Simulation summary

| formula | symmetry | theory | result |
|---|---|---|---|
| NiSi3 | Cmce | r²SCAN | heat of formation -0.04 eV/atom |
| chalcopyrite MgSiSb2 | - | HSEsol | net spin moment 0.00 μB per atom |
| Na3Ru3Mo5O24 (sodium ruthenium molybdenum oxide) | P1 | r2SCAN+U | maximum on-site magnetic moment 1.19 μ_B; magnetization 0.00 T; energy of the lowest non-ferromagnetic order relative to the ferromagnetic state -132.5 meV per magnetic atom |
| Ti3HgC2 (titanium mercury carbide) | P63/mmc | r²SCAN | net spin moment 0.00 μB per atom |